Calculated properties

We ran BEEF-vdW on rev-vdW-DF2 geometries on an ordered monolayer of the phosphonic acid C18H39O3P (R-PO(OH)2 → RPO3H* + ½ H2, R = octadecyl) on clean Co(0001) (Γ = 3.81 molecules nm⁻², 1/cell) (remark: not checked against measurements; uncertain by about 0.2 μB) and found that its Δμ_spin of the ferromagnetic slab (coated − uncoated) is 0.1 μB per molecule.